First-principles data

## Pd4Zn2GaSn (P4/mmm), neutral Ga-on-Zn antisite defect (14-fold site), supercell size: 32 atoms, reference: pure elements
PBEsol results
defect formation energy: 0.12 eV

## InGa3Al4N8 (P3m1), Ge dopant on an Al site (site 4 of 4), 1 in every 12 substituted
HSE06 results
remark: doubtful: it includes the strain energy of another functional's geometry
substitution energy: 4.03 eV

## MnIr5 (Cmmm), (010) surface plane, 22.7 Å thin film
PBEsol results
net moment: 0.30 μB per atom

## Cu2CdHfS4 (Fmm2)
r2SCAN results
volume: 21.1 Å³ per atom

## Mg3Ir2Cu (Cmmm), (100) surface plane, 4.3 Å thin film
r2SCAN results
mean distance to the nearest neighbour: 2.527 Å
distance between the film's outermost nuclei: 3.067 Å
shortest distance between two atoms: 2.433 Å

## Zr3MoAl2N2 (P3m1), Bi dopant on a Zr site (site 1 of 3), 1 in every 12 substituted
SOGGA11 results
density of states within about 0.4 eV of the Fermi level: 0.435 states/eV per atom

## In5N3As2 (R-3m)
r2SCAN results
energy of formation: 0.19 eV per atom

## In3Ga3SeTe5 (Cm)
r2SCAN+D4 results
hole mass (harmonic mean over directions): 0.405 m_e